Calculated properties

Crystal & Space group & Method & Remark & Energy relative to the composition-weighted average of Li3CeBi2 and Li3LaBi2 in their P-3m1 forms [meV/atom] \\
\hline
intermetallic Li6LaCeBi4 & C2/m, #12 & HSE06 & doubtful: it includes the strain energy of another functional's geometry & -0.081 \\